DFT results

According to r²SCAN+rVV10, a w-Al₀.₆₇Sc₀.₃₃N(0001) capacitor (Pt(111) electrodes, shorted, V = 0) (8 cation planes thick, ordered alloy with zigzag chains of the rarer cation, fcc Pt strained to fit the film, abrupt single-domain model, with Ti in place of the metal of the electrode's first plane at its top interface, polarized away from the top interface, at the interface that the polarization points away from) (remark: not checked against measurements; an electrode reconstructed) has a 2D density of Sc(film)···Ti(electrode) close contacts of 14.5 per nm², a d_min(Sc_film–Ti_electrode) of 2.68 Å and an average Sc(film)–Ti(electrode) contact distance of 3.15 Å.